DFT results

At the r²SCAN molecular dynamics level, the recoil ejection of H from the surface of rearranged form of amorphous Si3N4 with F and NH (kick along the outward normal to the H atom, which has 1 H-N bond to the surface and is outermost, 1.16 nm² cell at 0 K, one trajectory after a recoil of 5.804 eV) (remark: a learned potential made the glass) shows a site-projected magnetic moment of the H (atomic spheres) at 1.71 fs of 0.00 Bohr magnetons, a site-projected magnetic moment of the H (atomic spheres) at 4 fs of 0.00 Bohr magnetons, a site-projected magnetic moment of the H (atomic spheres) at 9.06 fs of 0.34 Bohr magnetons, a site-projected magnetic moment of the H (atomic spheres) at 15.49 fs of 0.38 Bohr magnetons and a site-projected magnetic moment of the H (atomic spheres) at 22.61 fs of 0.38 Bohr magnetons.